With transition-state theory on r2SCAN+rVV10, we obtain for the reaction Mo(PhEt)2 → C16H19Mo* + H* (by C-H scission, on the surface's metal atoms; Mo(PhEt)2 = bis(ethylbenzene)molybdenum) at a full inhibitor layer of butylphosphonic acid (bound by BuPO3H2 → PC4H10O3* + ½ H2; 5.6 per nm²), less one molecule per cell, on clean (100) surface of TiN (1.78 nm² cell, gas at 10 Pa) (remark: not checked against measurements; from a constrained structure, not a true saddle; with estimated vibrations) a log10 of the reaction probability per surface collision at 250 °C of -31.1.